First-principles data

crystal  symmetry  system  method  average lattice thermal conductivity at 300 K for a grain size of 20 nm (BTE, machine-learning potential) [W/(m K)]
BeSiO₃  Ibam, #72  temperature: 300, grain: 20  Boltzmann equation in PET-MAD, on a structure that the potential relaxed and DFT didn't  8.38
MgZnSiO₄  Imma, #74  temperature: 300, grain: 20  Boltzmann equation in PET-MAD, on a structure that the potential relaxed and DFT didn't  4.34